RuLu3O7 in Amm2, at 300 K by r²SCAN -> phonon thermal conductivity (κ_ph) 3.1 W/mK, isotopically pure lattice thermal conductivity 3.1 W/mK, lattice thermal conductivity κ_L for 100 nm grains 2.3 W/mK, lattice thermal diffusivity 1.2 mm²/s, C_V 2.67 MJ/(m³ K), heat-capacity-weighted mean anharmonic linewidth relative to frequency (%) 3.3
Bi2PtRuZr2 in I-42d, at 300 K by r²SCAN -> lattice thermal conductivity (κ_l) along [100] 8.5 W/mK, lattice thermal conductivity κ_l in the b direction 8.5 W/mK, κ_L,c 8.0 W/mK
GaNiEr3S7 in P63, at 300 K by r²SCAN -> lattice thermal conductivity (κ_l) along [100] 1.3 W/mK, lattice thermal conductivity κ_l in the b direction 1.3 W/mK, κ_L,c 2.4 W/mK
AgBa2TeO6 in I4/m, at 300 K by r²SCAN -> lattice thermal conductivity (κ_l) along [100] 3.0 W/mK, lattice thermal conductivity κ_l in the b direction 3.0 W/mK, κ_L,c 1.7 W/mK
AlAgGeO4 in I-4, at 600 K by r²SCAN -> phonon thermal conductivity (κ_ph) 1.6 W/mK, isotopically pure lattice thermal conductivity 1.6 W/mK, lattice thermal conductivity κ_L for 100 nm grains 1.4 W/mK, lattice thermal diffusivity 0.61 mm²/s, C_V 2.62 MJ/(m³ K), heat-capacity-weighted mean anharmonic linewidth relative to frequency (%) 6.6
In2AgSbTe2 in I-4m2, at 300 K by r2SCAN+rVV10 -> lattice thermal conductivity (κ_l) along [100] 2.5 W/mK, lattice thermal conductivity κ_l in the b direction 2.5 W/mK, κ_L,c 1.7 W/mK
AuKS in Cmcm, at 300 K by r2SCAN+rVV10 -> lattice thermal conductivity (κ_l) along [100] 2.1 W/mK, lattice thermal conductivity κ_l in the b direction 1.0 W/mK, κ_L,c 1.2 W/mK
Rh3BiO6 in Cmmm, at 600 K by r²SCAN (remark: metallic, and in good metals electrons carry most of the heat; the lattice part leaves out scattering by electrons, so may be too high) -> lattice thermal conductivity (κ_l) along [100] 8.5 W/mK, lattice thermal conductivity κ_l in the b direction 8.4 W/mK, κ_L,c 9.1 W/mK